First-principles data

aqueous species Fe(NH$_{2}$OH)$_{2}$(H$_{2}$O)$_{4}$²⁺, octahedral, quintet, ligand bound by 2 O on N, protonated at amine N ×2; ligand, in any protonation state: hydroxylamine | ωB97M-V/SMD//B3LYP-D4 with no outer waters | lowest Wiberg bond order from Fe to the ligand's O on N: 0.21 | highest Wiberg bond order from Fe to the ligand's O on N: 0.27 | lowest Wiberg bond order from Fe to water: 0.12 | highest Wiberg bond order from Fe to water: 0.15